First-principles data

1. dmap adsorbed on Al/Cu-terminated θ-CuAl2(101), dmap: 1-dimethylamino-2-propoxide: rev-vdW-DF2 d$_{min}$(O–Al), adsorbate O to surface Al 1.92 angstrom, d$_{min}$(N–Al), adsorbate N to surface Al 2.19 angstrom, C–C bond distance in the adsorbate 1.52 angstrom, C–O bond length in the adsorbate 1.45 angstrom, C–N bond length in the adsorbate 1.48 angstrom
2. Ti(OiPr)4 adsorbed on bare Al(111), molecular adsorbate, areal density 0.69 nm⁻²: rev-vdW-DF2 d$_{min}$(O_ads-Al_surf) 1.86 angstrom